Computed values

According to r2SCAN+U, Ca₂CrRuO₆ [#12] has a volume of 11.1 A^3/atom.
At the r2SCAN+rVV10 level, C$_{18}$H$_{20}$N$_4$NiO$_6$ [P-1] shows a net spin moment of 0.04 μB/atom.
At the r2SCAN meta-GGA level, niobium nickel germanide (NbNi$_6$Ge) [P-6m2] shows a real part of the dielectric constant at a wavelength of 633 nm of 1.6 and an Im(ε) at 633 nm of 40.
At the r2SCAN meta-GGA level, Cu$_5$MoO$_{30}$Sr$_{10}$W$_4$ [I4/m] shows a m$_e$* of 1.50 m_e.
At the r2SCAN meta-GGA level, sodium lanthanum rhenium nitride (Na$_2$LaReN$_4$) [Pmn2$_1$] shows an E_above_hull of 0.0 meV/atom, a cohesive energy of 4.89 eV per atom, a mass per unit volume of 5.23 g cm⁻³ and an E$_{form}$ (SOC) of -0.787 eV per atom.
At the r2SCAN+rVV10 level, At$_2$HgO$_2$Sr$_2$ [C2/m] shows a m*$_h$,b of 0.34 m_e, a m* of holes at 10° from the a-axis of 1.3 m_e and an effective mass of holes at 10° to the ab-plane normal of 2.3 m_e.
At the r2SCAN+U level, Sr3MnFeO7 [I4mm] shows an ab-plane hole mass of 0.38 m_e and an effective mass of holes in the c direction of 1.7 m_e.
According to r2SCAN meta-GGA, Th(SO4)(OH)2 [Pnma] has a band gap E$_g$ neglecting spin-orbit coupling (r2SCAN) of 5.82 eV.
At the r2SCAN meta-GGA level, HSSc [P-6m2] shows an electron density-of-states effective mass of 1.7 m_e, a N$_C$ (300 K) of 5.5e+19 per cm³, an energy separation to the next conduction band of 0.00 eV, an effective mass of holes of 0.17 m_e, an effective hole mass for density of states calculations of 0.23 m_e and an effective density of states in the valence band at room temperature of 2.7e+18 per cm³.
According to r2SCAN+U, Li6FeO4 [P42/nmc] has a per-atom electron population of the occupied Fe(3d) states of 6.2, an iron 3d band centre (filled states only, valence band top at zero) of -3.74 eV, a per-atom electron population of the occupied O(2p) states of 5.4 and an oxygen 2p band centre (filled states only, valence band top at zero) of -3.79 eV.
At the r2SCAN+rVV10 level, At$_2$GdH [P6$_3$/mmc] shows a net spin moment of 0.00 μB/atom.
At the r2SCAN+rVV10 level, strontium indium gallium nitride (Sr$_2$InGaN) [P2$_1$/m] shows a volume of 25.6 A^3/atom.
According to r2SCAN meta-GGA, the Sc-Zn-In compound Sc$_2$Zn$_3$In [Fmmm] has an average Bader charge of Sc of 1.45 e, an average Bader charge of Zn of -0.66 e and an average Bader charge of In of -0.93 e.
At the r2SCAN meta-GGA level, the Ca-Y-Cu-Ga compound CaYCu$_2$Ga$_4$ [Amm2] shows a per-atom electron population of the occupied Y(4d) states of 2.2, an occupied Y 4d band centre relative to E$_F$ of -2.64 eV, a per-atom electron population of the occupied Cu(3d) states of 9.7, an occupied Cu 3d band centre relative to E$_F$ of -3.56 eV, a per-atom electron population of the occupied Ga(4s) states of 1.2 and an occupied Ga 4s band centre relative to E$_F$ of -6.62 eV.
According to r2SCAN meta-GGA, ZnH$_4$C$_4$O$_4$ [C2] has an electron density-of-states effective mass of 8.0 m_e, a N$_C$ (300 K) of 5.7e+20 per cm³, an energy separation to the next conduction band of 0.30 eV, an effective mass of holes of 5.1 m_e, an effective hole mass for density of states calculations of 5.2 m_e and an effective density of states in the valence band at room temperature of 2.9e+20 per cm³.
According to r2SCAN meta-GGA, the Ca-Zn-Ga compound Ca$_3$Zn$_3$Ga$_2$ [Cmcm] has a heat of formation of -0.41 eV per atom.
At the r2SCAN meta-GGA level, the Zr-Zn-In compound Zr$_2$Zn$_{16}$In [R3m] shows a volume of 15.2 A^3/atom.
At the r2SCAN meta-GGA level, the Zr-Ir-In compound Zr$_2$IrIn [P4/mmm] shows a CIELAB lightness of 77, an a* of 0.00, a yellowness (b*) of 1 and a CIE 1976 a,b chroma of 1.
According to r2SCAN meta-GGA, cerium copper germanide (CeCuGe) [P6$_3$/mmc] has an Im ε$_{inter}$ at ħω = 3 eV of 9.4 and an Im ε$_{inter}$ at ħω = 5 eV of 11.
At the r2SCAN meta-GGA level, CoRh2InB [P4/mmm] shows an unscreened free-carrier plasma energy ħω_p of 2.69 eV, a lowest bulk plasmon energy of 15.16 eV, a −Re(ε)/Im(ε) at a wavelength of 633 nm of 0.09, an α$_s$ (opaque sample) of 45 %, a luminous transmittance T$_{lum}$ for a 10 nm thin film of 22 % and a mean interband ε″ (800–2500 nm) of 28.
According to r2SCAN+rVV10, MnPRbS$_4$ [I4/mcm] has an ab-plane hole mass of 8.0 m_e and an effective mass of holes in the c direction of 16 m_e.
At the r2SCAN meta-GGA level, the Cu-Sn compound CuSn$_2$ [I4/mcm] shows an average Bader volume of Cu of 14.7 Å^3 and an average Bader volume of Sn of 23.8 Å^3.
According to r2SCAN meta-GGA, the La-Y-Mg-Fe compound La$_2$YMgFe [P4/mmm] has a bulk modulus B of 41 GPa.
At the r2SCAN meta-GGA level, TaBaO₂N [P4/mmm] shows a m$_n$* parallel to the (001) plane of 0.31 m_e and an effective electron mass in the c direction of 4.5 m_e.